Computed values

## Zr$_2$NbN$_3$ (P$\bar{6}$)
DFT-r2SCAN results
density: 7.020 g/cm³
mean distance to the nearest neighbour: 2.189 Å
lattice constant a: 5.370 Å
lattice constant c: 3.006 Å
mean distance from the Zr site to its first shell of neighbours: 2.226 Å

## Sc$_2$GaAlN$_4$ (P4/mmm)
DFT-PBEsol results
density: 4.935 g/cm³
mean distance to the nearest neighbour: 2.137 Å
lattice constant a: 3.060 Å
lattice constant c: 8.717 Å
mean distance from the Ga site to its 6 nearest neighbours: 2.194 Å

## MoWN2 (Pmm2)
DFT (LDA) results
density: 13.00 g/cm³
mean distance to the nearest neighbour: 2.148 Å
lattice constant a: 2.828 Å
lattice constant b: 2.834 Å
lattice constant c: 4.907 Å
mean distance from the Mo site to its 6 nearest neighbours: 2.171 Å

## NaAg$_4$Sn$_2$ (R$\bar{3}$m)
DFT-PBEsol results
density: 7.659 g/cm³
mean distance to the nearest neighbour: 2.852 Å
lattice constant a: 4.624 Å
lattice constant c: 24.30 Å
mean distance from the Sn site to its 10 nearest neighbours: 3.028 Å